Crystal & Case & Method & Mean Born effective charge of P, ⊥ c [e] & Mean Z*$_∥$(P), parallel to c [e] \\
\hline
wurtzite Al0.75Sc0.25N with P on 2.08% of the anion sites & stress-free, one quasi-random Al36Sc12PN47 cell & r2SCAN+rVV10 & -1.75 & -2.76 \\